{"compound": "tetragonal Sr₂MgAg₃Bi₄ intermetallic", "space_group": "P4̄m2", "system": "neutral Mgᵢ, 30-atom host supercell, chemical potentials taken from the elemental phases", "method": "HSE06", "remark": "doubtful: it includes the strain energy of another functional's geometry", "defect formation energy [eV]": 2.4}
{"compound": "hexagonal hafnium gallium nitride Hf₃GaN₂", "space_group": "P6₃/mmc", "system": "neutral Bᵢ, 48-atom host supercell, chemical potentials taken from the elemental phases", "method": "r²SCAN+SOC", "remark": "doubtful: it includes the strain energy of another functional's geometry", "defect formation energy [eV]": 0.4}
{"compound": "orthorhombic Sr₂ZnAsBi", "space_group": "Cmc2₁", "system": "neutral V_Sr (10-fold site), 30-atom host supercell, chemical potentials taken from the elemental phases", "method": "r²SCAN+D3(BJ)+SOC", "remark": "doubtful: it includes the strain energy of another functional's geometry", "defect formation energy [eV]": 3.9}
{"compound": "monoclinic ordered Cd₀.₇₅Zn₀.₂₅S", "space_group": "Cc", "system": "neutral Hᵢ, 32-atom host supercell, chemical potentials taken from the elemental phases", "method": "LDA", "remark": "doubtful: it includes the strain energy of another functional's geometry", "defect formation energy [eV]": 1.5}
{"compound": "orthorhombic TiNb₂WAl₁₂ intermetallic", "space_group": "Cmm2", "system": "neutral V_Al (next to 8 Al, 3 Nb and 1 W), 48-atom host supercell, chemical potentials taken from the elemental phases", "method": "LDA", "remark": "doubtful: it includes the strain energy of another functional's geometry", "defect formation energy [eV]": 2.0}
{"compound": "tetragonal V₂NiAu intermetallic", "space_group": "P4/mmm", "system": "neutral Vac_V, 32-atom host supercell, chemical potentials taken from the elemental phases", "method": "PBEsol", "defect formation energy [eV]": 1.8}
{"compound": "monoclinic tantalum tungsten sulfide TaW₂S₆", "space_group": "Cm", "system": "neutral V_S (site 2 of 6), 27-atom host supercell, chemical potentials taken from the elemental phases", "method": "rVV10", "defect formation energy [eV]": 3.2}
{"compound": "Sr4PbO5", "space_group": "I4", "system": "neutral O vacancy (5-fold site), 40-atom cell, from the pure elements", "method": "PBEsol", "defect formation energy [eV]": 4.4}
{"compound": "hexagonal hafnium indium nitride Hf₂InN", "space_group": "P6₃/mmc", "system": "neutral Cᵢ, 32-atom host supercell, chemical potentials taken from the elemental phases", "method": "PBEsol", "defect formation energy [eV]": 1.7}
{"compound": "Mg2ZrPt3", "space_group": "P4/mmm", "system": "neutral Pt vacancy (next to 4 Mg, 4 Pt and 4 Zr), 24-atom cell, from the pure elements", "method": "WC", "remark": "doubtful: it includes the strain energy of another functional's geometry", "defect formation energy [eV]": 2.6}
{"compound": "ScIr2In", "space_group": "P4/mmm", "system": "neutral In vacancy, 32-atom cell, from the pure elements", "method": "r2SCAN", "defect formation energy [eV]": 3.4}
{"compound": "trigonal BeCdSSe", "space_group": "P3m1", "system": "neutral Be_Cd, 36-atom host supercell, chemical potentials taken from the elemental phases", "method": "PBEsol+D3(BJ)", "remark": "doubtful: it includes the strain energy of another functional's geometry", "defect formation energy [eV]": -0.6}
{"compound": "AgF2H", "space_group": "R-3m", "system": "neutral Ag vacancy, 32-atom cell, from the pure elements", "method": "SevenNet-0 (machine-learned potential)", "defect formation energy [eV]": 0.4}
{"compound": "trigonal Ni₂ZnAl₂ intermetallic", "space_group": "P3̄m1", "system": "neutral V_Al, 30-atom host supercell, chemical potentials taken from the elemental phases", "method": "LDA", "remark": "doubtful: it includes the strain energy of another functional's geometry", "defect formation energy [eV]": 3.3}
{"compound": "cubic scandium rhodium boride ScRh₃B", "space_group": "Pm3̄m", "system": "neutral V_Rh, 35-atom host supercell, chemical potentials taken from the elemental phases", "method": "PET-OMat-S (machine-learned potential)", "defect formation energy [eV]": 1.4}
{"compound": "hexagonal Ca₂Cu₂AsSb", "space_group": "P6̄m2", "system": "neutral V_As, 24-atom host supercell, chemical potentials taken from the elemental phases", "method": "PBEsol", "defect formation energy [eV]": 3.6}
{"compound": "Co4ZnSi3", "space_group": "R3", "system": "neutral Si vacancy, 32-atom cell, from the pure elements", "method": "PBEsol", "defect formation energy [eV]": 3.6}
{"compound": "Ca2Pt7CuP3", "space_group": "I-4m2", "system": "neutral Cu interstitial, 26-atom cell, from the pure elements", "method": "OFR2", "remark": "doubtful: it includes the strain energy of another functional's geometry", "defect formation energy [eV]": 0.5}
{"compound": "Au3Ag7In2", "space_group": "P3m1", "system": "neutral Au-on-Ag antisite (site 3 of 7), 48-atom cell, from the pure elements", "method": "MACE-MPA-0 (machine-learned potential)", "defect formation energy [eV]": -0.2}
{"compound": "rhombohedral Y₈Ge₃TeSe₄", "space_group": "R3̄m", "system": "neutral Bᵢ, 32-atom host supercell, chemical potentials taken from the elemental phases", "method": "r²SCAN+rVV10", "defect formation energy [eV]": 2.3}
{"compound": "monoclinic Ag₅F₃Br₂", "space_group": "C2/m", "system": "neutral V_Ag (4-fold site), 30-atom host supercell, chemical potentials taken from the elemental phases", "method": "LDA", "remark": "doubtful: it includes the strain energy of another functional's geometry", "defect formation energy [eV]": 0.5}
{"compound": "monoclinic TiAl₇ intermetallic", "space_group": "P2/m", "system": "neutral Nᵢ, Ti-rich environment, 32 atoms per supercell", "method": "r2SCAN", "defect formation energy [eV]": -0.9}
{"compound": "orthorhombic Pb₃SnSSe₃", "space_group": "Pmm2", "system": "neutral Sᵢ, 32-atom host supercell, chemical potentials taken from the elemental phases", "method": "MS2", "remark": "doubtful: it includes the strain energy of another functional's geometry", "defect formation energy [eV]": 0.9}
{"compound": "tetragonal TaFePt₁₄ intermetallic", "space_group": "P4/mmm", "system": "neutral Nᵢ, 32-atom host supercell, chemical potentials taken from the elemental phases", "method": "r²SCAN+rVV10", "remark": "doubtful: it includes the strain energy of another functional's geometry", "defect formation energy [eV]": 2.4}
{"compound": "Ca5Bi3", "space_group": "P63/mcm", "system": "neutral Ca-on-Bi antisite, 32-atom cell, Ca-rich", "method": "PBEsol", "defect formation energy [eV]": 1.2}
{"compound": "rhombohedral Fe₃Ir intermetallic", "space_group": "R3̄m", "system": "neutral V_Ir, Fe-rich environment, 32 atoms per supercell", "method": "PBEsol", "defect formation energy [eV]": 2.0}
{"compound": "tetragonal ordered Zr₀.₈₇₅Ti₀.₁₂₅N", "space_group": "P4/mmm", "system": "neutral V_N (site 3 of 4), 32-atom host supercell, chemical potentials taken from the elemental phases", "method": "r²SCAN+SOC", "defect formation energy [eV]": 3.3}
{"compound": "V3Mn2Al2", "space_group": "R-3m", "system": "neutral V vacancy (4-fold site), 28-atom cell, from the pure elements", "method": "r2SCAN", "remark": "doubtful: the cells may be in different spin or electronic states, so their differences needn't come from the stated change", "defect formation energy [eV]": 1.3}
{"compound": "Hf3GaN", "space_group": "Cmcm", "system": "neutral H interstitial, 30-atom cell, from the pure elements", "method": "PBEsol", "defect formation energy [eV]": -0.7}
{"compound": "monoclinic SnGeSi₂O₈", "space_group": "P2", "system": "neutral V_O (site 1 of 4), 24-atom host supercell, chemical potentials taken from the elemental phases", "method": "LAK", "remark": "doubtful: it includes the strain energy of another functional's geometry", "defect formation energy [eV]": 5.0}
{"compound": "Mg3CdSn2O8", "space_group": "C2/m", "system": "neutral Sn vacancy, 28-atom cell, from the pure elements", "method": "TPSS", "remark": "doubtful: it includes the strain energy of another functional's geometry", "defect formation energy [eV]": 10.1}
{"compound": "trigonal calcium copper indium silicide Ca₃CuIn₃Si₂", "space_group": "P31m", "system": "neutral V_Si, 27-atom host supercell, chemical potentials taken from the elemental phases", "method": "HSE06", "remark": "doubtful: it includes the strain energy of another functional's geometry", "defect formation energy [eV]": 0.6}